DFT results

HSE06 gives the Al–Al complex (Al_Si–Al_Si) in 4H-silicon carbide (Si_k–Si_k site pair, M(q = 0) = 2 μ_B, M(q = -1) = 1 μ_B, with the q = -1 state metastable) (remark: the spin is unsure; from an extrapolated curve; such values missed their lab check) a relaxation energy (charge 0, from the geometry of charge -1) of 0.12 eV and a Huang Rhys factor (charge 0, from the geometry of charge -1) of 1.4. HSE06 predicts that Si on Hf's site in HfO2 [Pca21] (net spin 1 μB at charge -1 and 0 μB at charge -2) (remark: such values missed their lab check) has a relaxation energy (charge -1, from the geometry of charge -2) of 1.38 eV, a Huang Rhys factor (charge -1, from the geometry of charge -2) of 31, an effective phonon energy (charge -1, along the -1/-2 configuration coordinate) of 40 meV, a relaxation energy (charge -2, from the geometry of charge -1) of 1.12 eV, a Huang Rhys factor (charge -2, from the geometry of charge -1) of 27 and an effective phonon energy (charge -2, along the -1/-2 configuration coordinate) of 36 meV. DD-r2SCAN gives Sr on Zr's site in monoclinic ZrO2 [P21/c] (net spin 2 μB at charge +2 and 1 μB at charge +1, in a metastable form at charge +1) (remark: the same atoms are lower as another defect; from an extrapolated curve; such values missed their lab check) a relaxation energy (charge +2, from the geometry of charge +1) of 1.14 eV and a Huang Rhys factor (charge +2, from the geometry of charge +1) of 29. r2SCAN gives the Ta–H complex (Ta_Hf–H_i) in HfZrO4 (HZO) [Pc] (net magnetization 0 μB (q = 0), 1 μB (q = -1), metastable geometry for q = -1) (remark: from an extrapolated curve; such values missed their lab check) a relaxation energy (charge -1, from the geometry of charge 0) of 0.68 eV and a Huang Rhys factor (charge -1, from the geometry of charge 0) of 13.